Computed values

Compound  Symmetry  Case  Theory  Remark  Result
capture of a free electron by vapor-phase Mn(NH2)(CO)3 with dissociation to Mn(CO)3⁻ + NH2  -  -  PBE0-D3(BJ)//ωB97X-D3(BJ)  not checked against measurements; the double hybrid and the other functionals disagree; a ground state's spin is unsure  thermochemical threshold energy at 0 K 1.69 eV
F-terminated m-ZrO2(-111) (18.0 F nm⁻²)  -  ligand transfer F* + SiCl(CH3)3 → Cl* + SiF(CH3)3, which hands Cl to a top Zr atom (originally bonded to 5 F and 3 O), simulation cell with a 1.33 nm² cross-section parallel to the surface  r2SCAN+rVV10  the starting site has a lower form; the surface is metastable, as it has a lower form  Bader charge of the reacting Zr atom at the transition state 2.76 e; Bader charge of the reacting F atom at the transition state -0.80 e; Bader charge of the reacting Si atom at the transition state 2.93 e; Bader charge of the reacting Cl atom at the transition state -0.63 e
4H-SiC  P63mc  Al on Si's site next to C on Si's site, in its lowest form at each charge  DD-r2SCAN  not checked against measurements  lowest principal value of the elastic dipole (positive if it expands the crystal) (charge 0) -12.3 eV; middle principal value of the elastic dipole (positive if it expands the crystal) (charge 0) -8.1 eV; highest principal value of the elastic dipole (positive if it expands the crystal) (charge 0) -6.2 eV
clean InP(110) surface after uptake of 16.3 Br atoms/nm²  -  simulation cell with a 1.47 nm² cross-section parallel to the surface  r2SCAN+rVV10  a lower structure may exist; a rebuilt layer, which a real surface needn't reach; this method missed its lab check on level shifts  highest occupied level of the slab's upper half (relative to vacuum) -6.52 eV; lowest unoccupied level of the slab's upper half (relative to vacuum) -5.32 eV
gas-phase reaction ZnCl2 + CH3CH(CH3)OH → Zn(CH3CH(CH3)O)Cl + HCl  -  -  ωB97X-D3(BJ)  -  Zn-Cl distance (reacting bond in the first reactant) 2.08 Å; Zn-Cl Mayer bond order (reacting bond in the first reactant) 1.10; Hirshfeld charge on the Zn in the first reactant 0.56 e; H-O distance (reacting bond in the second reactant) 0.96 Å; H-O Mayer bond order (reacting bond in the second reactant) 0.98
the reaction Zn(C2H5)2* → Zn(C2H5)* + C2H5* on Mo(110) precovered with 3.6 C2H5 per nm²  -  1.12 nm² cell  RPBE//rev-vdW-DF2  the layer rearranges into a higher form than its reference, and a lower one may exist; an adsorbed state may be short-lived; the reactant is unbound in this method, so this means little; the top lies below the separated reactants or products  activation barrier from the adsorbed reactant -0.02 eV
amorphous multicomponent oxide with In, Ga and Zn cations in a mole ratio of 1:4:1  -  Ga atom (bonded to 5 O; 3.53 Å from the defect) at interstitial H (charge +1; as a hydroxyl; nearest metals Ga at 2.4 Å, Zn at 2.5 Å, In at 2.6 Å, In at 2.8 Å and Zn at 3.4 Å)  r²SCAN  not checked against measurements; a learned potential made the glass; without the cell's charged background, about 0.2 eV higher per unit of positive charge; with the core hole its sign may differ  initial-state Ga 1s binding-energy shift (relative to its element's mean in the defect-free film) -0.02 eV; initial-state Ga 1s binding-energy shift (relative to the same atom without the defect) 0.15 eV
reaction Al(CH3)(Cp)* → Al(CH3)* + (Cp)* on Al/Cu-terminated η2-CuAl(001) (axes b < c < a)  -  -  RPBE//rev-vdW-DF2  the saddle has no imaginary mode on a rigid slab  activation barrier from the adsorbed reactant 0.08 eV
low quartz (SiO2)  -  (Hf(Si)–O(i)) defect complex, charge +2, spin 1, about C1 symmetry, nucleus: O with 1 Si at 1.62 Å and 1 Hf at 1.93 Å, 2.57 Å from the atom with the most spin  HSE  -  net p spin on the atom (in its PAW sphere) 0.026 electrons
amorphous In-Ga-Zn oxide (In:Ga:Zn = 3:1:1)  -  O atom (bonded to 1 In and 2 Ga; 3.55 Å from the defect) at an O vacancy (charge +2; the missing O was bonded to 1 In and 2 Ga; nearest metals Ga at 2.1 Å, Ga at 2.2 Å, In at 2.8 Å, In at 3.4 Å and In at 3.5 Å)  HSE06 on r2SCAN geometries  such values missed their lab check; a learned potential made the glass  quadrupole coupling C_Q of ¹⁷O 5.61 MHz
isolated In adatom at a close-packed step edge of Ni(100)  -  -  r2SCAN+rVV10  this method missed its lab check on barriers  hopping barrier on the upper terrace 0.332 eV; hopping barrier along the step's foot 0.270 eV; barrier for descending the step by a hop, from its upper edge 0.602 eV; Ehrlich-Schwoebel barrier by a hop (descent saddle less terrace saddle) 0.452 eV; barrier for descending the step by exchange, from its upper edge 0.978 eV; Ehrlich-Schwoebel barrier by exchange (descent saddle less terrace saddle) 0.827 eV
single W adatom on monolayer h-BN under 3% of biaxial tension  -  -  r2SCAN+rVV10  functionals disagree on its spin  distance to the nearest B atom (at the easiest hop's saddle) 2.61 Å; height above the clean surface's outermost atom (at the easiest hop's saddle) 2.65 Å; Bader charge (at the easiest hop's saddle) 0.12 e; magnitude of its Hirshfeld spin moment (at the easiest hop's saddle) 5.48 μB
Ir  Fm-3m, No. 225  pair of substitutional manganese atoms on the Ir sublattice, 108-site supercell, r = 3.82 Å, lattice-site spacing 3.85 Å, 4 shared neighbours of the host, ↑↑ moments  r²SCAN  this method missed its lab check on indium's pairs in Cu and Ag  binding energy (positive if they attract) -0.041 eV
clean NiSi(010) slab (Miller indices referred to the Pnma cell with b shortest)  -  Ta atom (in C8H24N4Ta; bonded to 4 N, and to 2 Ni of the surface) of reacted Ta(NMe2)5 (split into C8H24N4Ta (on Ni and Si) and C2H6N (on Ni and Si)), at a coverage of 0.44/nm²  PBEsol ΔSCF on r2SCAN+rVV10 geometries  not checked against measurements; the thin slab distorts; the surface is metastable, as it has a lower form; other products may be lower; less sure for a transition metal in a compound  core-level Ta 4f7/2 binding-energy shift (relative to Ta bonded to 5 N in gaseous Ta(NMe2)5, after adding the adsorbate-free surface's work function) -0.18 eV
Mo(NH3)(PF3)2* dissociation to Mo(PF3)2* + NH3* on β-Mo2N(001) (Mo/N termination)  -  -  harmonic transition-state theory on optB88-vdW//rev-vdW-DF2  the same calculation in rev-vdW-DF2 missed its lab check on barriers; the program warned about an electronic state  log10 of the backward rate constant in s⁻¹ (300 °C, per site at unit coverages) 5.5
AlN(10-10) with one NH2 on each top Al and one H on each top N, after 1.1 NH2 per nm² are replaced by Br  -  simulation cell with a 0.93 nm² cross-section parallel to the surface  rev-vdW-DF2//r2SCAN+rVV10  -  shift of the vacuum level from the unmodified surface (against the potential deep in the slab) 0.48 eV
rocksalt MgO  -  V(Mg), total magnetic moment 2 μB for q = 0 and 1 μB for q = -1  HSE  from an extrapolated curve; such values missed their lab check  relaxation energy (charge 0, from the geometry of charge -1) 1.10 eV; Huang Rhys factor (charge 0, from the geometry of charge -1) 18
NbCl5* → NbCl4* + Cl* on the Si-terminated NbSi2(10-12) surface with 3.3 N(CH3)2/nm² preadsorbed  -  1.53 nm² of surface per periodic cell  optB88-vdW//rev-vdW-DF2  the same calculation in rev-vdW-DF2 missed its lab check on clean surfaces' barriers; the saddle has no imaginary mode on a rigid slab; the surface itself rearranges; the layer rearranges into a higher form than its reference, and a lower one may exist; the search may have missed a lower arrangement of the layer  energy of the transition state relative to the gas-phase reactant -1.39 eV; energy of the transition state less that on the clean surface, both relative to the gas 0.80 eV
O vacancy near the interface of amorphous SiO2 on monolayer MoS2  -  distance to interface 1 = 6.1 Å, in a-SiO2, Si coordination number 2  HSE06+D3(BJ)  one site in one model  net spin moment (charge state +2) 0.00 μB; shortest distance across the vacancy, Si-Si (charge state +2) 4.49 Å
sphalerite-structure AlN:(Ca,Ge) with 25 at.% Ca and 25 at.% Ge relative to all cations  -  stress-free, Al24Ca12Ge12N48 SQS supercell, one configuration  HSE06 on r2SCAN+rVV10 geometries  not checked against measurements  highest filled level relative to the wurtzite phase's (aligned at the anions) 0.20 eV; lowest empty level relative to the wurtzite phase's (aligned at the anions) 0.06 eV
fluorine-passivated Si(100)-2×1 surface with a single F on every dimer atom  -  C atom (in C8H24N4Ta; bonded to 3 H and N; one of 8 alike) of reacted Ta(NMe2)5 (split into C8H24FN4Ta (with F from the slab, with no bond to the surface) and C2H6N (on Si)), at a coverage of 0.85/nm²  r2SCAN ΔSCF on r2SCAN+rVV10 geometries  not checked against measurements; other products may be lower  core-level C 1s binding-energy shift (relative to C bonded to 3 H and N in gaseous Ta(NMe2)5) 0.38 eV; initial-state part of the C 1s shift (relative to C bonded to 3 H and N in gaseous Ta(NMe2)5) 1.23 eV; final-state (screening) part of the C 1s shift (relative to C bonded to 3 H and N in gaseous Ta(NMe2)5) -0.85 eV
BPSG with an atomic ratio B:P:Si = 3:2:14 (modeled as Si28B6P4O75)  -  reaction P-O + HCl → P-Cl + H-O of one molecule with one P-O bond, single representative site, bond length 1.57 Å, bond angle 123° at the leaving O, nearest neighbors 4 O for the attacked P and 1 P and 1 Si for the leaving O  transition-state theory on r2SCAN+rVV10  not checked against measurements; the glass is a bond-switching model; no tunnelling or back reaction  log10 of the prefactor in s⁻¹ (including the zero-point term, 25 °C) 12.3; log10 of the prefactor in s⁻¹ (including the zero-point term, 400 °C) 12.4; log10 of the prefactor in s⁻¹ (including the zero-point term, 900 °C) 12.4
CHCHCCH(a) → C2H2(a) + CHC(a), HfN(100), Hf/N termination  -  -  rev-vdW-DF2  -  C-C distance in the transition state (breaking bond) 2.13 Å; magnitude of the transition state's imaginary frequency (rigid slab) 261 cm-1; net Bader charge on the adsorbate in the transition state -1.99 e; zero-point correction to the forward barrier -0.11 eV
zincblende GaP  -  (Mg(Ga)–V(P)) defect complex, charge +1, spin 1/2, about C3v symmetry, nucleus: P with 4 Ga at 2.36 Å, 5.77 Å from the atom with the most spin, mean of 6 alike  PBEsol on HSE06 geometries  this charge is never the stable one; the isotropic part lacks core polarization; in a test radical the isotropic part was over 25% off the all-electron value  isotropic ³¹P hyperfine coupling a 15.0 MHz; axial ³¹P hyperfine coupling b (A∥ = a + 2b) 1.40 MHz